| compound | symmetry | case | theory | remark | result |
|---|---|---|---|---|---|
| monoclinic LiAgCO3 | Cc, monoclinic | - | GGA-PBEsol | doubtful | hole mass (harmonic mean over directions) 2.005 m_e |
| monoclinic CuInSi2O6 | C2/c, monoclinic | - | GGA-PBEsol | doubtful | hole mass (harmonic mean over directions) 4.629 m_e |
| orthorhombic AlB2N3 | Imm2, orthorhombic | strained +0.75% in shear between [010] and [001] | mBJ | - | hole mass (harmonic mean over directions) 0.804 m_e |
| orthorhombic ordered Hf0.25Ti0.25Zr0.5O2 | Immm, orthorhombic | - | RPBE | - | hole mass (harmonic mean over directions) 2.202 m_e |
| ZrNiGe half-Heusler | - | - | GGA-PBE | - | hole mass (harmonic mean over directions) 0.597 m_e; shear modulus (Hill average) 79.26 GPa; Young's modulus (Hill average) 199.5 GPa; elastic constant C11 242.5 GPa; elastic constant C12 85.25 GPa |
| Zn4TeSe3 | P-43m | at 8 GPa | DFT-LDA | - | hole mass (harmonic mean over directions) 0.198 m_e |
| monoclinic Ge2SiN4 | P21/m, monoclinic | biaxially strained by +2.4% in the (001) plane | GLLB-SC | - | hole mass (harmonic mean over directions) 1.366 m_e |
| tetragonal LaNbO4 | P-4m2, tetragonal | in the YNbO4 lattice | r2SCAN+D3(BJ)-ATM | - | hole mass (harmonic mean over directions) 1.184 m_e |
| trigonal GeC5 | P3m1, trigonal | biaxially strained by +2.4% in the (0001) plane | GFN1-xTB (tight binding) | - | hole mass (harmonic mean over directions) 0.701 m_e; energy relative to the unstrained cell 18.99 meV/atom; mean in-plane stress, positive in tension 15.99 GPa |
| HfSiC2 | P3m1 | on the lattice of TiSiC2 | rSCAN | - | hole mass (harmonic mean over directions) 2.490 m_e |
| trigonal ordered Ga0.625Al0.375Se | P3m1, trigonal | - | PBE+D3(BJ) | - | hole mass (harmonic mean over directions) 0.316 m_e |
| monoclinic ordered Hf0.5Zr0.5F4 | P2, monoclinic | - | PBE+D3(BJ) | doubtful | hole mass (harmonic mean over directions) 2.923 m_e |
| rhombohedral ordered Ga0.5Al1.5O3 | R3, rhombohedral | - | GGA-PBE | doubtful | hole mass (harmonic mean over directions) 1.766 m_e |
| α-GaPO4 | P3121 | -1% uniaxial strain along [11-20] | GGA-PBE | doubtful | hole mass (harmonic mean over directions) 7.321 m_e |
| orthorhombic SnZnO2 | Aem2, orthorhombic | - | GLLB-SC | doubtful | hole mass (harmonic mean over directions) 1.482 m_e |
| orthorhombic ordered Ga0.75Al0.25P | Amm2, orthorhombic | at a pressure of 6 GPa | rSCAN | - | hole mass (harmonic mean over directions) 0.268 m_e |
| GeBiInTe4 | - | atomically thin sheet | DFT-LDA | doubtful | hole mass (harmonic mean over directions) 0.303 m_e |
| tetragonal ordered PbZr0.5Ti0.5O3 | I4/m, tetragonal | biaxially strained by +1% in the (110) plane | GGA-PBEsol | doubtful | hole mass (harmonic mean over directions) 0.473 m_e |
| tetragonal MgPbO2 | P4mm, tetragonal | in the MgSnO2 lattice | PBE+D3(BJ) | doubtful | hole mass (harmonic mean over directions) 1.550 m_e |
| rock-salt RbF | Fm-3m | -3% biaxial strain in the (110) plane, other dimensions held | GGA-PBEsol | doubtful | hole mass (harmonic mean over directions) 2.674 m_e |
| Sc2Se2Te | - | atomically thin sheet, ε_biax = +0.75% in plane | GGA-PBE | - | hole mass (harmonic mean over directions) 0.280 m_e; energy relative to the unstrained cell 0.837 meV/atom; mean in-plane stress, positive in tension 0.721 N/m |
| CsCu2I3 | Cmcm | +2.25% biaxial strain in the (010) plane | GGA-PBE | - | hole mass (harmonic mean over directions) 1.459 m_e |
| orthorhombic Ba2ScNbO6 | Pmm2, orthorhombic | biaxially strained by +2.4% in the (010) plane | GGA-PBEsol | doubtful | hole mass (harmonic mean over directions) 1.641 m_e |
| tetragonal RbCdScN2 | P-4m2, tetragonal | in the RbMgScN2 lattice | GGA-PBE | - | hole mass (harmonic mean over directions) 1.478 m_e |